Task: estimate the ωB97X-D3(BJ) result for gaseous isoprene (name: 2-methyl-1,3-butadiene).
Answer: shortest C-H bond length 1.094 Å, longest C-H bond length 1.102 Å, shortest C-C bond length 1.338 Å and longest C-C bond length 1.508 Å

Task: estimate the ωB97X-D3(BJ) result for gaseous nOctSH⁺ (doublet, cation of: 1-octanethiol).
Answer: shortest C-H bond length 1.100 Å, longest C-H bond length 1.189 Å, shortest C-C bond length 1.514 Å, longest C-C bond length 1.533 Å, C-S bond length 1.800 Å and S-H bond length 1.350 Å